* RbCo2F6 in P21/m: r2SCAN+U density 4.12 g cm⁻³
* Sr$_{2}$RhH$_{5}$ in I4mm: r²SCAN density 4.27 g cm⁻³, E$_{compound}$ − E$_{competing}$ phases -20 meV per atom, cohesive energy per atom 3.26 eV/atom [measured: Sr2RhH5 (fluorite-type metal lattice, Fm-3m): density = 4.2 g/cm³]
* VTcOsGe in F$\bar{4}$3m: r²SCAN density 12.56 g cm⁻³, cohesive energy per atom 6.04 eV/atom, total DOS at the Fermi energy 0.24 per eV per atom
* FeTiS$_{2}$ in P$\bar{3}$m1, spin-paired calculation: PBE density 5.13 g cm⁻³, cohesive energy per atom 4.95 eV/atom, total DOS at the Fermi energy 0.67 per eV per atom
* Li6NiN3 in Cmcm: r²SCAN density 2.29 g cm⁻³, cohesive energy per atom 3.16 eV/atom, total DOS at the Fermi energy 0.16 per eV per atom
* Li4TiTcO6 in C2: r²SCAN density 4.15 g cm⁻³, E$_{compound}$ − E$_{competing}$ phases 13 meV per atom, cohesive energy per atom 5.28 eV/atom
* Bi₃IrI₂ in No. 12: r2SCAN+rVV10 density 9.17 g cm⁻³, E$_{compound}$ − E$_{competing}$ phases 36 meV per atom, cohesive energy per atom 3.25 eV/atom, total DOS at the Fermi energy 0.38 per eV per atom
* CsKSnTe$_{3}$ in Cmcm: PBE density 3.84 g cm⁻³, E$_{compound}$ − E$_{competing}$ phases 32 meV per atom, cohesive energy per atom 2.69 eV/atom
* NbFe$_{4}$P$_{2}$ in P4$_{2}$/mnm: r²SCAN density 7.40 g cm⁻³, E$_{compound}$ − E$_{competing}$ phases 73 meV per atom, cohesive energy per atom 4.97 eV/atom, total DOS at the Fermi energy 0.56 per eV per atom
* PtI$_{8}$ in C2/m: r2SCAN+D4 density 5.33 g cm⁻³
* Cu$_{3}$AcTc$_{4}$O$_{12}$ in Im$\bar{3}$: r²SCAN density 7.60 g cm⁻³, cohesive energy per atom 5.38 eV/atom, total DOS at the Fermi energy 0.392 per eV per atom
* Hg$_{3}$Si$_{5}$Te$_{12}$ in R3, spin-paired calculation: PBE density 2.93 g cm⁻³, cohesive energy per atom 2.67 eV/atom